Computed values

When the reaction GeCl2(g) → GeCl2* (addition to dangling bonds; the Ge atom bridges the two sites) at the two atoms of one dimer (bare Si and bare Si) on Si(001)-(2×1):H surface, apart from the reacting sites (2.36 nm² cell) is calculated with HSE06-D3(BJ)//r²SCAN+rVV10 with a ωB97M-V cluster correction (remark: not checked against measurements; one of the step's bonds has already formed), the E_ads before reaction (negative = bound) is -2.38 eV. We ran rev-vdW-DF2//r²SCAN+rVV10 on the reaction O-MoCl4* + GeH4 → O-MoHCl3* + GeH3Cl (ligand swap with a co-reactant; following O-H* + MoCl5 → O-MoCl4* + HCl; the grafted Mo is bonded to one O of the surface) on hydroxylated α-cristobalite SiO2(101) with 4.9 single silanols per nm² (1.63 nm² cell) (remark: not checked against measurements) and found that its E_ads before reaction (negative = bound) is -0.11 eV, its net reaction energy including product desorption, from separated reactants to separated products is 0.43 eV, its ΔE_rxn from the separated reactants to the adsorbed products, prior to desorption is -0.11 eV and its ΔE_des of the gaseous product is 0.53 eV.